Simulation summary

Li segregated at the Σ5 (310)[001] symmetric tilt grain boundary in bcc Mo, on the Mo site under the strongest compression, 1 solute/0.78 nm² by r²SCAN (remark: this method missed its lab check) → segregation energy ΔE_seg from a bulk Mo substitutional site (negative if bound) 0.06 eV